Simulation summary

Task: estimate the r2SCAN on HSE06 geometries result for a complex of substitutional platinum and an oxygen interstitial in diamond cubic Si (Fd-3m) (charge +1, spin 1/2, about Cs symmetry, nucleus: Si with 4 Si at 2.35 to 2.37 Å, 5.89 Å from the atom with the most spin, mean of 2 alike) (remark: probably depends on the cell's size; the isotropic part lacks core polarization).
Answer: ²⁹Si isotropic hf coupling (A_xx + A_yy + A_zz)/3 -5.92 MHz and ²⁹Si anisotropic hyperfine parameter b (with A∥ = a + 2b) -1.83 MHz

Q: What does PBEsol on HSE06 geometries give for substitutional titanium on the silicon site in 4H-SiC (P63mc) (4H polytype, charge -1, spin 1/2, on the quasi-cubic site of Si, about C1 symmetry, nucleus: Si with 4 C at 1.83 to 1.90 Å, 3.15 Å from the atom with the most spin) (remark: not fully relaxed; sensitive to the k-mesh; the isotropic part lacks core polarization)?
A: The ²⁹Si isotropic hf coupling (A_xx + A_yy + A_zz)/3 is -20.8 MHz and the ²⁹Si anisotropic hyperfine parameter b (with A∥ = a + 2b) is -0.90 MHz.